DFT results

Compound, Case, Functional, Remark, Surface coverage θ from the molecules' van der Waals radii, Diameter of the largest gap in the layer [Å], "Mean thickness of the molecular layer, from the surface to each molecule's top atom [Å]"
methylated a-SiO₂ (SiOCH model) with 2.8 Si-CH₃ and 1.4 OH per nm², "full inhibitor layer of (tert-butyl)(dimethylamino)dimethylsilane (bound by SiMe2(tBu)(NMe2) + H* → SiC6H15* + C2H7N), 1.45 nm² cell, 0.7 molecules per nm²", r²SCAN+rVV10, one more molecule would fit; one patch of a glass that a learned potential made; the slab may have a lower form, 0.30, 9.1, 4.2
bare W(110), "inhibitor layer of thiophene (bound by thiophene → C4H4S*), 1.48 nm² cell, 0.7 molecules per nm²", r²SCAN+rVV10, -, 0.22, 8.6, 3.0
clean (0001) facet of Ru, "inhibitor layer of hexafluoroacetylacetone (enol) (bound by Hhfac → C5HO2F6* + ½ H2), 1.57 nm² cell, 0.6 molecules per nm²", r²SCAN+rVV10, -, 0.28, 7.8, 4.3